compound, method, remark, result
a single W adatom on W(110) with Au in a quarter of its top layer, transition-state theory on PBEsol with r²SCAN+rVV10's prefactor, not checked against measurements; the added element's arrangement is assumed, "surface-diffusion hop rate per path, lowest-barrier direction, 25 °C 1.9e-17 s⁻¹; surface-diffusion hop rate per path, lowest-barrier direction, 100 °C 1.4e-11 s⁻¹; surface-diffusion hop rate per path, lowest-barrier direction, 250 °C 6.3e-05 s⁻¹; surface-diffusion hop rate per path, lowest-barrier direction, 400 °C 0.32 s⁻¹"
single Ir adatom on fcc Co(111), transition-state theory on r²SCAN+rVV10 with RPBE's prefactor, "this method missed its lab check on barriers; only a scale, as the barrier is under 3 kT", "surface-diffusion hop rate per path, lowest-barrier direction, 25 °C 5.9e+11 s⁻¹; surface-diffusion hop rate per path, lowest-barrier direction, 100 °C 7.5e+11 s⁻¹; surface-diffusion hop rate per path, lowest-barrier direction, 250 °C 9.7e+11 s⁻¹"
one adsorbed Cr atom on an Re(0001) substrate, transition-state theory on r²SCAN+rVV10, "this method missed its lab check on barriers; functionals disagree on its spin; only a scale, as the barrier is under 3 kT", "surface-diffusion hop rate per path, lowest-barrier direction, 100 °C 9.8e+10 s⁻¹; surface-diffusion hop rate per path, lowest-barrier direction, 250 °C 2.3e+11 s⁻¹; surface-diffusion hop rate per path, lowest-barrier direction, 400 °C 3.6e+11 s⁻¹"
single Re adatom supported on a WS₂ monolayer sheet, transition-state theory on rev-vdW-DF2 with r²SCAN+rVV10's prefactor, "the same calculation in r2SCAN+rVV10 missed its lab check on barriers; the adatom is metastable, as it's lower once it enters or rearranges the surface; assumes that the spin changes freely along the path", "surface-diffusion hop rate per path, lowest-barrier direction, 25 °C 0.00021 s⁻¹; surface-diffusion hop rate per path, lowest-barrier direction, 100 °C 0.58 s⁻¹; surface-diffusion hop rate per path, lowest-barrier direction, 250 °C 5000 s⁻¹; surface-diffusion hop rate per path, lowest-barrier direction, 400 °C 760000 s⁻¹"
a single Co adatom on Cu(111) with Pd in a quarter of its top layer, transition-state theory on PBEsol with r²SCAN+rVV10's prefactor, "not checked against measurements; the added element's arrangement is assumed; only a scale, as the barrier is under 3 kT", "surface-diffusion hop rate per path, lowest-barrier direction, 400 °C 1.2e+11 s⁻¹"
single Y adatom on clean TiN(100), transition-state theory on rev-vdW-DF2 with r²SCAN+rVV10's prefactor, the same calculation in r2SCAN+rVV10 missed its lab check on barriers; the program warned about an electronic state, "surface-diffusion hop rate per path, lowest-barrier direction, 25 °C 4.7e+10 s⁻¹"
one adsorbed Zr atom on an Ag(111) substrate, transition-state theory on r²SCAN+rVV10, "this method missed its lab check on barriers; only a scale, as the barrier is under 3 kT", "surface-diffusion hop rate per path, lowest-barrier direction, 25 °C 8.5e+11 s⁻¹; surface-diffusion hop rate per path, lowest-barrier direction, 100 °C 9.3e+11 s⁻¹; surface-diffusion hop rate per path, lowest-barrier direction, 250 °C 1e+12 s⁻¹; surface-diffusion hop rate per path, lowest-barrier direction, 400 °C 1.1e+12 s⁻¹"
one adsorbed Mg atom on an Rh(110) substrate, transition-state theory on RPBE with PBEsol's prefactor, the same calculation in r2SCAN+rVV10 missed its lab check on barriers, "surface-diffusion hop rate per path, lowest-barrier direction, 25 °C 3.5e+08 s⁻¹; surface-diffusion hop rate per path, lowest-barrier direction, 100 °C 2.1e+09 s⁻¹; surface-diffusion hop rate per path, lowest-barrier direction, 250 °C 1.7e+10 s⁻¹; surface-diffusion hop rate per path, lowest-barrier direction, 400 °C 5.1e+10 s⁻¹"